DFT results

Within TASK, an O vacancy near the a-Al2O3/ZnO(11-20) interface (ZnO side of interface 1, d = 0.5 Å, NN = 1 Al + 3 Zn) (remark: one site in one model; shallow levels aren't counted) is found to have a stable charge with the Fermi level at the VBM of ZnO of 2 e and a stable charge with the Fermi level at the CBM of ZnO of 0.00 e.